{"formula": "Mo2Ru5W", "sg": "Fmm2, no. 42", "xc": "hybrid DFT (HSE06)", "calculated energy band gap [eV]": 0.00}
{"formula": "S3SnTeZr", "case": "nanosheet", "xc": "DFT (r2SCAN)", "calculated energy band gap [eV]": 0.00}